Simulation summary

Within PBE, tetragonal cadmium diphosphide is found to have a formation energy of -0.16 eV/atom.